DFT results

1. Co6PtNi intermetallic (P-6m2, no. 187), ε_[11-20] = +1%, uniaxial: WC electronic DOS in a window of about ±0.2 eV centered on the Fermi energy 0.691 states/eV per atom, near-E_F spin polarization -49.65 %, largest local spin magnetic moment μ_spin 1.736 Bohr magnetons
2. NbMoS4 (R3m), +1.6% uniaxial strain along [1-100]: PBE+D3(BJ) electronic DOS in a window of about ±0.2 eV centered on the Fermi energy 0.421 states/eV per atom, E_strain 2.305 meV/atom, uniaxial stress (tension positive) 2.893 GPa
3. Cd3B2Pb3C2 (P-6m2): PBE electronic DOS in a window of about ±0.2 eV centered on the Fermi energy 0.419 states/eV per atom
4. TaSi3Ge4 (Amm2, no. 38): LAK electronic DOS in a window of about ±0.2 eV centered on the Fermi energy 0.336 states/eV per atom
5. YSc2InAs4 (I4/mmm): r2SCAN electronic DOS in a window of about ±0.2 eV centered on the Fermi energy 0.097 states/eV per atom, Voigt–Reuss–Hill shear modulus 47.63 GPa, Young's modulus (Voigt–Reuss–Hill average) 120.0 GPa, elastic stiffness coefficient c11 172.9 GPa, elastic stiffness coefficient c12 38.37 GPa, elastic stiffness coefficient c13 43.05 GPa
6. Ge-II: LDA electronic DOS in a window of about ±0.2 eV centered on the Fermi energy 0.383 states/eV per atom, Fermi velocity averaged over the Fermi surface 13.66 10⁵ m/s
7. tin germanide (SnGe5) (I-4m2, no. 119): LDA electronic DOS in a window of about ±0.2 eV centered on the Fermi energy 0.023 states/eV per atom
8. Pt4AgCuIn2 intermetallic (P4/mmm, no. 123), ε_[110] = -4.5%, uniaxial: r2SCAN electronic DOS in a window of about ±0.2 eV centered on the Fermi energy 0.246 states/eV per atom
9. W (P63/mmc): r2SCAN electronic DOS in a window of about ±0.2 eV centered on the Fermi energy 0.865 states/eV per atom, Fermi velocity averaged over the Fermi surface 5.426 10⁵ m/s
10. tungsten nitride (WN) (P6_3mc, no. 186): PBEsol electronic DOS in a window of about ±0.2 eV centered on the Fermi energy 0.669 states/eV per atom, Fermi velocity averaged over the Fermi surface 4.051 10⁵ m/s
11. Ag3CuCo2Sn2 intermetallic (P-4m2, no. 115): PBEsol electronic DOS in a window of about ±0.2 eV centered on the Fermi energy 0.680 states/eV per atom, near-E_F spin polarization -32.21 %, largest local spin magnetic moment μ_spin 0.998 Bohr magnetons
12. molybdenum rhenium sulfide (MoReS4) (P-6m2, no. 187): PBEsol electronic DOS in a window of about ±0.2 eV centered on the Fermi energy 0.553 states/eV per atom
13. copper bromide (Cu2Br3) (R-3c, no. 167): r2SCAN electronic DOS in a window of about ±0.2 eV centered on the Fermi energy 0.581 states/eV per atom, near-E_F spin polarization -87.51 %, largest local spin magnetic moment μ_spin 0.306 Bohr magnetons
14. InSn (P63/mmc), +0.5% biaxial strain in the (11-20) plane: PBEsol (remark: doubtful) electronic DOS in a window of about ±0.2 eV centered on the Fermi energy 0.545 states/eV per atom, Fermi velocity averaged over the Fermi surface 10.92 10⁵ m/s
15. siderite (FeCO3): PBEsol electronic DOS in a window of about ±0.2 eV centered on the Fermi energy 0.931 states/eV per atom, near-E_F spin polarization -100 %, largest local spin magnetic moment μ_spin 3.392 Bohr magnetons [expt.: ordered moment 5 μB (calcite type, for Fe, neutron diffraction)]
16. Pt2Cu intermetallic (I4/mmm, no. 139): RPBE electronic DOS in a window of about ±0.2 eV centered on the Fermi energy 1.186 states/eV per atom, Fermi velocity averaged over the Fermi surface 3.535 10⁵ m/s